DFT results

formula	space group	case	method	result
rock-salt CNb	Fm-3m, no. 225	+2% (110) biaxial strain, out-of-plane dimension fixed	r2SCAN+D3(BJ)	DOS near E_F (about ±0.2 eV) 0.365 states/eV per atom; mean Fermi velocity ⟨v_F⟩ 8.156 10⁵ m/s; free-carrier plasma energy averaged over all directions 7.476 eV; mean ρ_0 × λ over crystal directions 7.312 10⁻¹⁶ Ω m²; strain energy per atom 20.31 meV/atom; ⟨σ_∥⟩ (tension positive) 13.90 GPa
ZnHgTi2O6	R3	-	r²SCAN	static ε_r 28.3